surface-bound CC(O)CC(CF₂)O on aluminum-terminated θ-CuAl₂(001) by rev-vdW-DF2 (remark: the surface itself rearranges) -> total net Bader charge summed over the adsorbate atoms -4.42 e, adsorption-induced work function shift Δφ for a surface area of 1.46 nm² per adsorbate 0.66 eV, highest harmonic wavenumber of the adsorbate 1431 cm^-1
4H-SiC in P63mc, Ge on Si's site next to interstitial H, 4H polytype, charge +1, Cs symmetry, local vibrational mode: the highest of 2, mainly a stretch of C-H by r²SCAN (remark: the neighbours' giving way would lower it by roughly 3%) -> 1D anharmonic fundamental frequency along this mode 2535 cm^-1, anharmonic wavenumber of the first overtone 4842 cm^-1, anharmonic v = 0 → 1 transition wavenumber on deuteration (H → D) 1907 cm^-1, ν(H)/ν(D) (anharmonic) 1.329, relative anharmonic shift from the harmonic wavenumber -7.6 %
diamond cubic Si in Fd-3m, I on Si's site by DD-RSH-CAM -> zero-phonon energy for electron capture at a centre of charge +2 0.75 eV, reorganisation energy λ for electron capture by a centre of charge +2 0.04 eV, E_em (radiative e⁻ capture, initial charge +2) 0.70 eV, emission FWHM at 300 K for electron capture in charge state +2 0.11 eV
an adlayer of atomic B on Co(0001), 0.85 nm² cell by r²SCAN+rVV10//rev-vdW-DF2 (remark: not checked against measurements; its magnetic state may differ from rev-vdW-DF2's; may be far too high, as forms that rebuild the surface were set aside) -> mean reaction energy per adsorbate for forming the adlayer from BH₃(g) and H₂(g), at 9.4 nm⁻² -1.07 eV
dissociative attachment of a free electron to GeH₃(NH₂) (gas phase, products GeH₂(NH₂)⁻ and H) by PBE0-D3(BJ)//ωB97X-D3(BJ) (remark: not checked against measurements) -> thermochemical reaction threshold ΔE(0 K) 1.98 eV
decomposition step of surface-bound cyclic CH(O)CH₂CH₂CHCHCH to cyclic CH(O)CH₂CHCHCHCH plus adsorbed H on Rh(111) by harmonic transition-state theory on RPBE//rev-vdW-DF2 -> log10 k_fwd (s⁻¹) at 200 °C 7.1, log10 k_fwd (s⁻¹) at 300 °C 8.1, log10 k_fwd (s⁻¹) at 400 °C 8.8, log10 of the reverse rate coefficient in s⁻¹ per surface site at 300 °C, for unit coverages of the reacting species 7.4
dangling bond on a Ga atom back-bonded to two As and one O, near the interface between Al₂O₃ and In₀.₅Ga₀.₅As(001) terminated by cations, 0.5 Å into the In0.5Ga0.5As from interface 1, the upper cation-terminated (001) face of In0.5Ga0.5As against Al2O3, total charge 0, reaction: Ga• + H2 → Ga-H + H by RPBE + transition-state theory with a kT/h prefactor (remark: one path at one site in one model; the released atom ends up bonded, not free; not checked against measurements) -> lg(k_f/s⁻¹), ZPE-corrected, at 125 °C 2.1, lg(k_f/s⁻¹), ZPE-corrected, at 400 °C 6.8
surface step CH₂C(O)CC(C)O* + O* → CHC(O)CC(C)O* + OH* on the (321) face of molybdenum by RPBE//rev-vdW-DF2 -> activation barrier from reactants adsorbed at infinite separation 1.17 eV
baddeleyite-type hafnium oxide, Co dopant on a Hf site, charge -2, spin 3/2, about C1 symmetry, nucleus: Hf with 7 O at 1.97 to 2.29 Å, 3.84 Å from the atom with the most spin by DD-PBE0 on HSE06 geometries (remark: hardly checked against measurements for such a metal; the isotropic part lacks core polarization) -> ¹⁷⁷Hf Fermi contact hyperfine interaction 3.08 MHz, b(¹⁷⁷Hf) in A∥ = a + 2b 0.17 MHz
SiH₃SiHSiH₃(ads) on TiSi₂(021) (C49 structure, Si termination, a < c < b) by r²SCAN+rVV10//rev-vdW-DF2 (remark: the same calculation in rev-vdW-DF2 missed its lab check) -> E_form using SiH₄ gas and H₂ gas as references -1.24 eV
amorphous SiO2 with 4.1 OH per nm², bis(cyclopentadienyl)dimethylhafnium adsorbed on a full inhibitor layer of butylphosphonic acid (bound by BuPO3H2 + OH* → PC4H10O3* + H2O; 3.4 per nm²), 1.45 nm² cell by HSE06-D3(BJ)//r²SCAN+rVV10 (remark: not checked against measurements; one patch of a glass that a learned potential made; the slab has a lower form) -> energy of molecular adsorption, with negative values meaning bound -0.85 eV
amorphous Si3N4 with 4.3 NH2 and 4.3 NH per nm², (cyclopentadienyl)tris(dimethylamido)hafnium adsorbed on a full inhibitor layer of methanesulfonic acid (bound by MeSO3H + NH2* → CH3SO3* + NH3; 3.4 per nm²), 1.16 nm² cell by transition-state theory on ωB97M-V//r²SCAN+rVV10 (remark: not checked against measurements; one patch of a glass that a learned potential made; the slab has a lower form; with estimated vibrations) -> Arrhenius activation energy for molecular desorption (250 °C) 0.81 eV, log10 k_des (k_des in s⁻¹) for desorption of the intact molecule at 150 °C 9.5, log10 k_des (k_des in s⁻¹) for desorption of the intact molecule at 250 °C 11.3, log10 k_des (k_des in s⁻¹) for desorption of the intact molecule at 350 °C 12.6
LaRuGe in P4/nmm, r2SCAN structure by HSE -> areal ballistic conductance for transport normal to the (001) plane 0.490 ×10¹⁵ S/m², areal ballistic conductance for transport normal to the (100) plane 0.403 ×10¹⁵ S/m², areal ballistic conductance for transport normal to the (110) plane 0.420 ×10¹⁵ S/m², areal ballistic conductance for transport normal to the (101) plane 0.460 ×10¹⁵ S/m², areal ballistic conductance for transport normal to the (111) plane 0.444 ×10¹⁵ S/m²
amorphous In-Zn oxide (In:Zn = 5:1), O atom (bonded to 3 In and 1 Zn at 1.95 to 2.47 Å), defect-free, quenched sample 1 by r²SCAN (remark: such values missed their lab check; a learned potential made the glass) -> ¹⁷O quadrupole coupling constant (C_Q) -3.14 MHz, asymmetry η_Q of the quadrupole coupling tensor 0.68
H⁺ fragment ion production via e⁻ + Ta(O)H₂ → Ta(O)H + H⁺ + 2e⁻ in the gas phase by ωB97M-V//ωB97X-D3(BJ) (remark: not checked against measurements; a ground state's spin is unsure) -> thermochemical reaction threshold ΔE(0 K) 16.78 eV
copper interstitial in amorphous Si₃N₄, charge +2, Fermi level at mid-gap, mean over cells' lowest sites by HSE06 on r²SCAN geometries (remark: not checked against measurements; a learned potential made the glass; an electronic state is unsure; the guest binds to a flaw of the glass in some cells) -> solution energy relative to an isolated Cu atom -0.46 eV